Computed values

crystal	system	theory	remark	energy required to break the bond at T = 0 K [eV]
gas-phase dissociation Ga(OiPr)2 → Ga(OiPr) + OiPr	-	ωB97M-V//ωB97X-D3(BJ)	not checked against measurements	1.51
gas-phase dissociation Me2O → CH2OMe + H	parent molecule: dimethyl ether	ωB97M-V//ωB97X-D3(BJ)	not checked against measurements	4.05
the gas-phase dissociation Ir(OH)2 → Ir(OH) + OH	-	r2SCAN-D4//ωB97X-D3(BJ)	not checked against measurements; a ground state's spin is unsure	4.12
removal of one oxygen atom from an isolated MoO2FCl molecule to leave MoOFCl	-	B2GP-PLYP-D3(BJ)//ωB97X-D3(BJ)	not checked against measurements	6.49
the gas-phase dissociation PH2(SiMe3) → PH(SiMe3) + H	-	B2GP-PLYP-D3(BJ)//ωB97X-D3(BJ)	not checked against measurements	3.38
the gas-phase dissociation WSF4 → WF4 + S	-	ωB97M-V//ωB97X-D3(BJ)	not checked against measurements	4.63
gas-phase dissociation iPrCp → C8H10 (SMILES CC(C)C1=CC=C[C]1) + H	parent molecule: isopropylcyclopentadienyl radical	PBE0-D3(BJ)//ωB97X-D3(BJ)	not checked against measurements	4.73
removal of one hydrogen atom from an isolated CH2(SiH3)2 molecule to leave SiH3CH2SiH2	parent molecule: 1,3-disilapropane	r2SCAN-D4//ωB97X-D3(BJ)	not checked against measurements	3.70
the gas-phase dissociation TaCl → Ta + Cl	-	CCSD(T)//ωB97X-D3(BJ)	not checked against measurements; a ground state's spin is unsure; an atom's spin-orbit lowering may be too small	4.29
gas-phase dissociation Sn(tBu)(NMe2)2 → Sn(NMe2)2 + tBu	-	PBE0-D3(BJ)//ωB97X-D3(BJ)	not checked against measurements	0.53
reaction Pt(PF3)2(g) → Pt(PF3)(g) + PF3(g)	-	B2GP-PLYP-D3(BJ)//ωB97X-D3(BJ)	not checked against measurements	1.96
gas-phase dissociation BMe2(NHtBu) → BMe2 + NHtBu	-	B2GP-PLYP-D3(BJ)//ωB97X-D3(BJ)	not checked against measurements	5.47
removal of one chlorine atom from an isolated GeCl3(NH2) molecule to leave GeCl2(NH2)	-	ωB97M-V//ωB97X-D3(BJ)	not checked against measurements	3.85
gas-phase dissociation Si(nPr)(OMe)3 → Si(nPr)(OMe)2 + OCH3	-	B2GP-PLYP-D3(BJ)//ωB97X-D3(BJ)	not checked against measurements	5.23
CI → C + I (gas phase)	-	B2GP-PLYP-D3(BJ)//ωB97X-D3(BJ)	not checked against measurements	2.59
the gas-phase dissociation Al(iPr)Cl → Al(iPr) + Cl	-	r2SCAN-D4//ωB97X-D3(BJ)	not checked against measurements	4.02
removal of one fluorine atom from an isolated AlOF molecule to leave AlO	-	ωB97M-V//ωB97X-D3(BJ)	not checked against measurements	5.88
gas-phase dissociation CoMe(CO) → CoMe + CO	-	PBE0-D3(BJ)//ωB97X-D3(BJ)	not checked against measurements	1.53
removal of one oxygen atom from an isolated RuOBr4 molecule to leave RuBr4	-	r2SCAN-D4//ωB97X-D3(BJ)	not checked against measurements	3.64
the gas-phase dissociation Zr(NMe2)2 → Zr(NMe2) + NMe2	-	B2GP-PLYP-D3(BJ)//ωB97X-D3(BJ)	not checked against measurements; a ground state's spin is unsure	3.86
gas-phase dissociation InPhCl2 → InPhCl + Cl	-	r2SCAN-D4//ωB97X-D3(BJ)	not checked against measurements	3.89
Al(NH2) → Al + NH2 (gas phase)	-	B2GP-PLYP-D3(BJ)//ωB97X-D3(BJ)	not checked against measurements	4.33
reaction InCl(NH3)(g) → InCl(g) + NH3(g)	-	r2SCAN-D4//ωB97X-D3(BJ)	not checked against measurements	0.47
gas-phase dissociation Hf(OMe) → Hf + OCH3	-	B2GP-PLYP-D3(BJ)//ωB97X-D3(BJ)	not checked against measurements; an atom's spin-orbit lowering may be too small	5.30